First-principles data

GFN1-xTB (tight binding) run on tetragonal B₅N₄As (space group No. 82) finished: minimum optical phonon frequency ω_min at the Γ point (imaginary modes negative) = 380.4 cm-1
PBEsol run on monoclinic CdInGaSe₂Te₂ (space group No. 5), at 1 GPa finished: computed smallest valence-to-conduction band gap at the same k-point = 0.911 eV
PBEsol run on tetragonal SbSeO (space group No. 139) finished: formation energy per atom = -0.70 eV atom⁻¹
r2SCAN+D3(BJ) run on V3MoS5Se3 (space group P3m1) finished: average volume per atom = 18.6 Å³ per atom
PET-OMat-S (machine-learned potential) run on hcp Fe (space group P63/mmc) finished: minimum optical phonon frequency ω_min at the Γ point (imaginary modes negative) = 256.9 cm-1
PBEsol run on tetragonal titanium platinum lead silicide (Ti₂Pt₂PbSi) (space group No. 115) finished: directionally averaged hole effective mass (harmonic mean) = 0.651 m_e, Voigt–Reuss–Hill shear modulus = 59.71 GPa, isotropic Young's modulus in the Voigt–Reuss–Hill (VRH) scheme = 159.0 GPa, elastic modulus C11 = 246.8 GPa, elastic modulus C12 = 98.77 GPa
r²SCAN run on monoclinic potassium silver oxide (KAgO₂) (space group No. 15) finished: mean K-site bond distance (CN = 6) = 2.785 Å
r2SCAN+SOC run on orthorhombic Nb₂Mo₂CN₂ (space group No. 44) finished: computed energy gap = 0.00 eV
MACE-MPA-0 (machine-learned potential) run on TiTaNbRu3 (space group P4mm) finished: elastic modulus C44 = 42.11 GPa, Poisson's ratio ν_H in the Hill approximation = 0.357, polycrystalline longitudinal sound velocity = 5.097 km s⁻¹, v_t (polycrystal) = 2.405 km s⁻¹, Debye characteristic temperature from elastic data = 322.5 K
PBEsol run on trigonal titanium tantalum tungsten nitride (Ti₂TaW₂N₅) (space group No. 156) finished: formation energy per atom = -1.08 eV atom⁻¹
PET-OMAD-S (machine-learned potential) run on tetragonal hafnium niobium germanide (Hf₂NbGe) (space group No. 123) (remark: without LO-TO splitting) finished: maximum zone-center phonon frequency (no LO-TO splitting) = 198 cm-1
LDA run on rhombohedral ordered Mg₀.₅Zn₀.₅Se (space group No. 166), ε_biax = -1.2% in the (101̄0) plane finished: computed energy gap = 0.15 eV